CsPbCl2Br perovskite (P4/mmm, #123) by DFT (LDA) => mean electron mass 0.22 m_e
Ge4SSeTe2 (P2/m, #10) by optB88-vdW (remark: doubtful) => mean electron mass 0.13 m_e
Ga2AlPAs2 (C2), +2.25% biaxial strain in the (001) plane, other dimensions held by DFT-PBEsol => mean electron mass 0.06 m_e
Mn3O4 (Fdd2, #43) by DFT-PBEsol => mean electron mass 1.53 m_e
InTaO4 (Cmmm, #65), lattice parameters set to InVO4 values by mBJ => mean electron mass 1.01 m_e
Sc3Ga2AlN6 (Cm, #8), +1.6% biaxial strain in (100), no Poisson relaxation by DFT-r2SCAN => mean electron mass 0.31 m_e
HgCd4Te5 (I-4, #82) by vdW-DF-cx (remark: doubtful: the gap is so narrow that the bands may be inverted) => mean electron mass 0.03 m_e
MgZn5O6 (Cm, #8), (001)-plane biaxial strain: -1.6% by DFT-PBE => mean electron mass 0.19 m_e
ScCu2InO4 (P2/m), -1% biaxial strain in the (001) plane by mBJ => mean electron mass 0.69 m_e
B12PbSn (P4/mmm, #123), under an applied pressure of 12 GPa by GLLB-SC (remark: doubtful) => mean electron mass 0.27 m_e
BN (P63/mmc, #194) by DFT-PBEsol => mean electron mass 0.55 m_e
Ta2VNbO10 (Amm2), at 5 GPa by MS2 (remark: doubtful) => mean electron mass 1.38 m_e
Ag5Ti2F13 (C2/m, #12), (001)-plane biaxial strain: +1.5% by DFT-PBE (remark: doubtful) => mean electron mass 3.35 m_e
InGa2AlSe4 (P3m1, #156), (0001)-plane biaxial strain: +1% by DFT (LDA) => mean electron mass 0.09 m_e
In3GaSe3S, two-dimensional (2D) nanosheet, under an in-plane biaxial strain of +2.4% by DFT-PBE => mean electron mass 0.18 m_e
ScCl3 (R-3), +4.5% biaxial strain in the (0001) plane, other dimensions held by DFT (LDA) => mean electron mass 5.86 m_e
SrPbZr2O6 (Pmm2) by DFT-PBE (remark: doubtful) => mean electron mass 1.24 m_e
Ta2O5 (Pmm2, #25), -1.5% [100] uniaxial strain by DFT-PBEsol => mean electron mass 0.55 m_e
AlB3As4 (P-43m, #215), (001)-plane biaxial strain: -3% by RPBE+D3 => mean electron mass 0.32 m_e
W3MoSe8 (Pmm2, #25), +1.5% [010] uniaxial strain by GFN1-xTB (tight binding) => mean electron mass 0.70 m_e
Zn3As2O8 (C2/c, #15) by vdW-DF2 => mean electron mass 0.34 m_e
TiMn3O6 (R3, #146) by DFT (LDA) => mean electron mass 3.72 m_e
CuInW2O8 (C2/c), +2.4% biaxial strain in the (100) plane, other dimensions held by DFT-PBEsol (remark: doubtful) => mean electron mass 1.46 m_e
Mg4SnN4 (P-43m, #215) by DFT-PBE (remark: doubtful: the gap is so narrow that the bands may be inverted) => mean electron mass 0.07 m_e
BaMgF2Br2 (Cm) by GLLB-SC => mean electron mass 0.85 m_e
Na3PO4 (I-42m, #121), lattice parameters set to Na3VO4 values by DFT-r2SCAN => mean electron mass 0.51 m_e
InGaS3 (C2/m), +1% biaxial strain in the (100) plane by DFT-PBE => mean electron mass 0.11 m_e
GeC3O8 (C2, #5), +2% [100] uniaxial strain by mBJ => mean electron mass 1.05 m_e
Mg2SnSiN4 (C2, #5) by DFT-PBEsol => mean electron mass 0.25 m_e
LaScO3 (P3m1, #156) by DFT (LDA) => mean electron mass 0.94 m_e
ZrCl4 (P2/c, #13), +2.25% shear deformation between [010] and [001] by DFT (LDA) => mean electron mass 2.14 m_e
cubic CaF2, (111)-plane biaxial strain: +0.5% by DFT-PBE => mean electron mass 0.56 m_e